Computed values

Crystal; System; Functional; Remark; Adsorption energy E_ads (negative = bound) [eV]; Adsorption energy difference from the bare surface (positive if weaker) [eV]
CH3NC(CH3)NCH2* on O-precovered Ru(10-15), 3.0 O nm⁻²; simulation cell of 1.35 nm² in the surface plane; r2SCAN+rVV10//rev-vdW-DF2; the same calculation in rev-vdW-DF2 missed its lab check on clean surfaces; -3.76; 0.37